Calculated properties

At the r2SCAN shifted to the HSE06 gap level, Ba3NaNpO6 [No. 167] shows an E_onset (direct absorption, α = 1/μm) of 4.63 eV, a calculated absorption onset relative to the band gap of 1.54 eV, an E_onset (direct absorption, α = 10/μm) of 5.64 eV, an optical absorption coefficient for vertical transitions at a wavelength of 589 nm of 0.00 per μm and a η_max of an ideal 0.5 μm thick solar cell (direct transitions only) of 1.1 %. According to r2SCAN+rVV10, AgBaLaSSe2 [No. 63] has an effective electron mass in the a direction of 0.50 m₀, an electron effective mass along b of 0.77 m₀ and a conduction-band effective mass along c of 1.0 m₀. At the r2SCAN+rVV10 level, C14H16N2O6Zn [No. 2] shows a calculated band gap of 3.00 eV. According to r2SCAN, Al3GaPt2 [No. 26] has a density of states at the Fermi energy including spin-orbit interaction of 0.30 per eV per atom. At the HSE06 level, CrGeIrO6 [P42nm] shows a calculated band gap of 0.91 eV. At the r2SCAN level, AlMg3Mo5NaO20 [No. 2] shows a mean atoms-in-molecules (AIM) basin volume for Na of 9.4 Å³, a mean atoms-in-molecules (AIM) basin volume for Mg of 4.7 Å³, a mean atoms-in-molecules (AIM) basin volume for Al of 3.3 Å³, a mean atoms-in-molecules (AIM) basin volume for Mo of 10.9 Å³ and a mean atoms-in-molecules (AIM) basin volume for O of 16.4 Å³. According to r2SCAN, HfZrAs2 [P63mc] has an unscreened free-carrier plasma energy ħω_p of 3.02 eV, a lowest principal unscreened plasma frequency of 2.33 eV, a position of the lowest plasmon resonance of 18.91 eV, a −ε′/ε″ (633 nm) of 0.16, a solar absorptance αs (opaque) of 46 % and a luminous transmittance of a 10 nm thick film of 33 %. At the r2SCAN level, AgPt2Y5 [No. 140] shows a bulk resistivity times mean free path along the axis where the product is largest of 26.8 ×10⁻¹⁶ Ω m² and a current spin polarisation P of 1 %. According to r2SCAN, Ag6CaO8 [No. 225] (remark: metallic, and in good metals electrons carry most of the heat) has a Pugh ratio (K/G) of 4.72, a longitudinal sound velocity vL of 5.03 km s⁻¹, a transverse acoustic velocity of 2.05 km s⁻¹, a mean sound speed of 2.32 km s⁻¹, a T_Debye of 272 K and a minimal lattice thermal conductivity (k_min) of 0.79 W/mK. According to r2SCAN, La2NiCuGe2 [P-6m2] has a shear modulus μ of 40.3 GPa, a Young's modulus E of 105 GPa, a Poisson ratio of 0.30, a calculated density of 6.96 g/cc, a bulk modulus B of 87.0 GPa and a universal anisotropy index (5G_V/GR + KV/KR − 6) of 0.08. According to r2SCAN, Sr3Al2VO9 [P-3m1] has a bulk modulus of 181 GPa. According to r2SCAN, AgAl5La [No. 123] has an ε1 at 633 nm of 0.18 and an ε2 at 633 nm of 30. At the r2SCAN level, Cu3GeLa [No. 63] shows an unscreened free-carrier plasma energy ħω_p of 3.61 eV, a lowest principal unscreened plasma frequency of 3.29 eV, a position of the lowest plasmon resonance of 13.72 eV, a −ε′/ε″ (633 nm) of 0.63, a solar absorptance αs (opaque) of 40 % and a luminous transmittance of a 10 nm thick film of 38 %. At the r2SCAN level, AgLiSb2Se4 [No. 10] shows a me* of 0.18 m₀. According to r2SCAN, AlGa4Mg2 [No. 139] has an elastic stiffness constant C11 of 114 GPa, an elastic stiffness constant C12 of 53.5 GPa, an elastic stiffness constant C13 of 28.7 GPa, an elastic stiffness constant C33 of 128 GPa, an elastic stiffness constant C44 of 33.7 GPa and an elastic stiffness constant C66 of 32.1 GPa. At the r2SCAN level, InRh2 [No. 62] shows an occupation n_4d per Rh atom of 8.3, a centre of gravity of the occupied Rh 4d states with respect to the Fermi energy of -2.14 eV, an occupation n_5s per In atom of 1.0, a centre of gravity of the occupied In 5s states with respect to the Fermi energy of -6.43 eV, an occupation n_5p per In atom of 2.0 and a centre of gravity of the occupied In 5p states with respect to the Fermi energy of -3.59 eV. At the r2SCAN level, BaO8P2Zr [No. 147] shows an occupation n_5p per Ba atom of 6.0, a centroid of the occupied Ba 5p PDOS (E_VBM = 0) of -10.23 eV, an occupation n_4d per Zr atom of 1.7, a centroid of the occupied Zr 4d PDOS (E_VBM = 0) of -4.09 eV, an occupation n_3p per P atom of 1.0 and a centroid of the occupied P 3p PDOS (E_VBM = 0) of -4.79 eV. At the r2SCAN shifted to the HSE06 gap level, HOTm [No. 216] (remark: 4f levels left out) shows a static index of refraction (electronic only) of 2.03, a high-frequency dielectric constant of 4.11, a refractive index at 589 nm of 2.07, a νd of 33, an E_onset (direct absorption, α = 1/μm) of 5.66 eV and a calculated absorption onset relative to the band gap of 0.56 eV. At the HSE06 level, CeClHI [No. 186] shows a calculated band gap of 4.11 eV. At the r2SCAN level, GaMg14Ni [No. 38] shows a volume per atom of 20.8 Å³/atom. According to r2SCAN+U, HMn2O5V [No. 62] has a mean atoms-in-molecules (AIM) basin volume for Mn of 10.2 Å³, a mean atoms-in-molecules (AIM) basin volume for V of 7.6 Å³, a mean atoms-in-molecules (AIM) basin volume for O of 14.8 Å³ and a mean atoms-in-molecules (AIM) basin volume for H of 1.9 Å³. According to r2SCAN, Ca3In2O18Se6 [No. 167] has an occupation n_2p per O atom of 4.9 and a centroid of the occupied O 2p PDOS (E_VBM = 0) of -2.58 eV. According to r2SCAN, Al7Pt4Y3 [No. 12] has an elastic stiffness constant C11 of 195 GPa, an elastic stiffness constant C12 of 92.9 GPa, an elastic stiffness constant C13 of 68.8 GPa, an elastic stiffness constant C22 of 206 GPa, an elastic stiffness constant C23 of 102 GPa and an elastic stiffness constant C33 of 184 GPa. According to r2SCAN, B31 RhSi has an elastic stiffness constant C44 of 123 GPa, an elastic stiffness constant C55 of 122 GPa and an elastic stiffness constant C66 of 97.0 GPa. According to r2SCAN, InNi3S2Sn [No. 166] has an ε1 at 633 nm of 0.93 and an ε2 at 633 nm of 14. According to r2SCAN, Li4SrIn8 [I4/mmm] has a bulk resistivity times mean free path along the axis where the product is largest of 21.5 ×10⁻¹⁶ Ω m². According to r2SCAN+U, O7V2Y2 [No. 2] has an energy separation between the spin-up and spin-down valence band maxima of 2.85 eV and an opposite-spin conduction band edge above the CBM of 0.48 eV. At the r2SCAN level, H12Ir2Sr3 [No. 164] shows a bandgap pressure coefficient αP of 9.8 meV/GPa, a calculated V(dE_g/dV) of -0.43 eV, a calculated direct-gap volume deformation potential aV of -0.91 eV and a bulk modulus B of 43.9 GPa. According to r2SCAN, Ir3MgSc4 [No. 166] has a plasma energy ħω_p of 3.63 eV, a root-mean-square Fermi velocity of 5.31 ×10⁵ m/s, a resistivity–mean free path product (ρλ) of 20.4 ×10⁻¹⁶ Ω m², a lowest plasma frequency ωp of 3.41 eV, a maximum plasma frequency of 3.73 eV and a figure of merit ρλ along the optimal transport axis of 19.7 ×10⁻¹⁶ Ω m². According to HSE06, LaMoO4 [I41/a] has a calculated band gap of 1.65 eV. According to r2SCAN, AlZn4 [No. 87] has an ε2^inter(0.5 eV) of 126, an ε2^inter(0.75 eV) of 30, an ε2^inter(1 eV) of 12, an ε2^inter(1.25 eV) of 6.5, an ε2^inter(1.5 eV) of 4.1 and an ε2^inter(2 eV) of 2.7. At the r2SCAN level, AgAl5 [No. 47] shows an ε2^inter(3 eV) of 11 and an ε2^inter(5 eV) of 2.0.